compound  symmetry  method  remark  result
LuGaO₃  R32, rhombohedral  LDA (VWN)  -  hole mass (harmonic mean over directions) 1.970 m_e
NaC₂O₂  C2/m, monoclinic  PBEsol  doubtful  hole mass (harmonic mean over directions) 2.764 m_e
GaPbO₃  P-31m, trigonal  TASK  -  hole mass (harmonic mean over directions) 0.386 m_e
La₂ZnPtO₆  R-3, rhombohedral  r2SCAN+rVV10  -  hole mass (harmonic mean over directions) 1.904 m_e
YAlSbAsO₈  I-4m2, tetragonal  r2SCAN  -  hole mass (harmonic mean over directions) 1.794 m_e
BeCdGe2P4  I-4  LDA  -  hole mass (harmonic mean over directions) 0.223 m_e
Al3VO4Cl4  Fmm2  BEEF-vdW  doubtful  hole mass (harmonic mean over directions) 5.169 m_e
Ca₂BiSbO₆  C2/m, monoclinic  r2SCAN  doubtful  hole mass (harmonic mean over directions) 1.283 m_e
GaTaO4  Cmmm  PBEsol  -  hole mass (harmonic mean over directions) 1.756 m_e; shear modulus (Hill average) 101.5 GPa; Young's modulus (Hill average) 261.5 GPa; Poisson's ratio (Hill average) 0.288; longitudinal speed of sound in a polycrystal 6.539 km/s
Cs₅AuSOSe  P4mm, tetragonal  HLE16  doubtful  hole mass (harmonic mean over directions) 9.117 m_e
Cs₂SN₂  R-3m, rhombohedral  r2SCAN  -  hole mass (harmonic mean over directions) 1.878 m_e
CsLiZnTe₂  I-4m2, tetragonal  WC  -  hole mass (harmonic mean over directions) 0.415 m_e
Rb₂InBiBr₄Cl₂  P1, triclinic  r2SCAN  -  hole mass (harmonic mean over directions) 0.247 m_e; highest zone-centre vibration of the computed cell 217.9 cm⁻¹; energy of mixing from Rb2InBiCl6 and Rb2InBiBr6 in the R3 structure 0.489 meV/atom
Ca₂CdTeO₆  R3, rhombohedral  HSE06  doubtful  hole mass (harmonic mean over directions) 2.425 m_e
GaNbO₄  Pnc2, orthorhombic  PBEsol  -  hole mass (harmonic mean over directions) 2.079 m_e; shear modulus (Hill average) 68.93 GPa; Young's modulus (Hill average) 184.4 GPa; energy relative to the C2/m structure 27.20 meV/atom; Poisson's ratio (Hill average) 0.338
Pb3Hf2O7  I4/mmm  r2SCAN  -  hole mass (harmonic mean over directions) 0.565 m_e
Ir₄Bi₄SeS₃  R3, rhombohedral  r2SCAN  -  hole mass (harmonic mean over directions) 0.397 m_e; highest zone-centre vibration of the computed cell 321.4 cm⁻¹; energy of mixing from IrBiSe and IrBiS in the P213 structure 7.641 meV/atom
GaAuO3  Cmmm  PBEsol  -  hole mass (harmonic mean over directions) 2.042 m_e; shear modulus (Hill average) 73.99 GPa; Young's modulus (Hill average) 193.7 GPa; highest zone-centre vibration of the computed cell 774.2 cm⁻¹; Poisson's ratio (Hill average) 0.309; longitudinal speed of sound in a polycrystal 5.421 km/s
Mg₃BN₃  P4/mmm, tetragonal  AM05  doubtful: the gap is so narrow that the bands may be inverted  hole mass (harmonic mean over directions) 1.028 m_e
BeHg₃TeS₃  R3m, rhombohedral  r2SCAN  -  hole mass (harmonic mean over directions) 0.860 m_e; highest zone-centre vibration of the computed cell 507.0 cm⁻¹; energy of mixing from BeHg3Te4 and BeHg3S4 in the P-43m structure 19.20 meV/atom
LiScC  F-43m  mTASK  -  hole mass (harmonic mean over directions) 1.008 m_e
Ag₂SnGeCl₆  R3, rhombohedral  PBEsol  doubtful: two programs disagree under PBEsol  hole mass (harmonic mean over directions) 1.442 m_e
ScAlBi2O6  Cm  r2SCAN  -  hole mass (harmonic mean over directions) 3.036 m_e; highest zone-centre vibration of the computed cell 598.5 cm⁻¹
MgCd₄SSe₄  Imm2, orthorhombic  r2SCAN  -  hole mass (harmonic mean over directions) 0.356 m_e